Simulation summary

compound; case; functional; remark; result
aqueous cleavage of the Ge-Si bond of Ge(OH)2-Si on an edge of a ten-atom cage cut from silicon and capped with H, as on a (100) face, with Si elsewhere (a cluster model of SiGe) by HF; plus 3 explicit H2O, etchant conc. 1 M, proceeding associatively; ωB97M-V/C-PCM//B3LYP-D4; "this method missed its lab check; ωB97M-V's barriers for Ge and SiGe are far above those from measured etch rates"; "free energy of activation ΔG_act (25 °C, max. rise from reactants or any prior minimum) 133.9 kJ mol⁻¹; log10(k_Eyring/s⁻¹) per bond at 25 °C with 1 mol/L etchant -10.7"
Ge-Ge bond-breaking attack of OH⁻(aq) on the Ge(GeH₃)₂F-GeH₃ cluster model of germanium; plus 3 explicit H2O, etchant conc. 1 M, proceeding associatively; r2SCAN-D4/SMD//B3LYP-D4; "this method missed its lab check; ωB97M-V's barriers for Ge and SiGe are far above those from measured etch rates"; "free energy of activation ΔG_act (25 °C, max. rise from reactants or any prior minimum) 76.1 kJ mol⁻¹; log10(k_Eyring/s⁻¹) per bond at 25 °C with 1 mol/L etchant -0.5"
aqueous-phase scission of the silicon–germanium bond in Si(GeH₃)(OH)F-GeH₃ (a molecular model for SiGe) by HF; plus 3 explicit H2O, etchant conc. 1 M, proceeding associatively; PBE0-D3(BJ)/SMD//B3LYP-D4; "this method missed its lab check; ωB97M-V's barriers for Ge and SiGe are far above those from measured etch rates"; "free energy of activation ΔG_act (25 °C, max. rise from reactants or any prior minimum) 64.3 kJ mol⁻¹; log10(k_Eyring/s⁻¹) per bond at 25 °C with 1 mol/L etchant 1.5"
wet-chemical scission of the organosilicate low-k model compound Si(CH₃)₂(OH)–OSiH₃ at its Si–O bond by HF combined with H₃PO₄ in aqueous medium; associative mechanism, 3 additional explicit waters, preformed etchant complex at 1 mol/L; ωB97M-V/SMD//B3LYP-D4; this method missed its lab check; "free energy of activation ΔG_act (25 °C, max. rise from reactants or any prior minimum) 74.2 kJ mol⁻¹; log₁₀(k_TST/s⁻¹) per bond (25 °C, [preassociated etchant] = 1 M) -0.2"
cleavage of the Mo–O bond by aqueous OH⁻ in the MoO₂(OH)-OMoO₂OH cluster model of MoO₃; no additional explicit H2O molecules, 1 mol/L etchant, hydrolytic route; ωB97M-V/SMD//B3LYP-D4; "this method missed its lab check; the metal has fewer neighbors than in many solids, so may react far more easily than its film; the metal may hold too few waters; with so few waters the barrier may be far off; ωB97M-V's barriers on metals are below measured ones; forms with a further bridge, which can be much lower, were left out"; "free energy of activation ΔG_act (25 °C, max. rise from reactants or any prior minimum) 19.3 kJ mol⁻¹; log10(k_Eyring/s⁻¹) per bond at 25 °C with 1 mol/L etchant 9.4"
Si–Si bond cleavage by water in the Si cluster model Si(SiH₃)(OH)₂-SiH₃ in the aqueous phase; 1 extra explicit H2O, pure water with no added etchant, stepwise via adduct; LC-ωPBE-D3(BJ)/SMD//B3LYP-D4; this method missed its lab check; "free energy of activation ΔG_act (25 °C, max. rise from reactants or any prior minimum) 125.6 kJ mol⁻¹; log10 of the reaction rate per bond in 1/s from the Eyring equation for pure water at 25 °C -9.2"
reaction in which H₂SO₅ oxidizes the Si-Si bond of the silicon model cluster SiH(OH)₂-SiH₃ in water; concerted oxidation pathway, 3 extra explicit waters, 1 mol L⁻¹ pre-associated etchant; ωB97M-V/SMD//B3LYP-D4; this method missed its lab check; "free energy of activation ΔG_act (25 °C, max. rise from reactants or any prior minimum) 80.8 kJ mol⁻¹; log₁₀(k_TST/s⁻¹) per bond (25 °C, [preassociated etchant] = 1 M) -1.4"
the aqueous cleavage of the Si-Si bond of SiH(SiH3)F-SiH3 (a cluster model of silicon) by NH2O⁻; 3 further explicit waters, etchant at 1 mol/L, associative path; PBE0-D3(BJ)/SMD//B3LYP-D4; this method missed its lab check; "free energy of activation ΔG_act (25 °C, max. rise from reactants or any prior minimum) 61.0 kJ mol⁻¹; log10(k_Eyring/s⁻¹) per bond at 25 °C with 1 mol/L etchant 2.1"